Calculations on Mn1 Rh2 Th1 [Fm3̄m] with r2SCAN, from the Fermi surface yield a mean free-carrier plasma frequency ωpl of 4.39 eV.